β-Si$_3$N$_4$(0001) with mixed OH/NH termination (6.0 and 6.0 groups per nm², respectively), reaction N-H* + RuO4 → N-RuO3(OH)*, slab cell with a surface area of 1.50 nm²
functional: r2SCAN+rVV10
remark: the slab has a lower form
Bader atomic charge of the N atom taking part in the reaction, at the transition state: -2.06 e
Bader atomic charge of the H atom taking part in the reaction, at the transition state: 0.61 e
Bader atomic charge of the Ru atom taking part in the reaction, at the transition state: 2.34 e
Bader atomic charge of the O atom taking part in the reaction, at the transition state: -0.97 e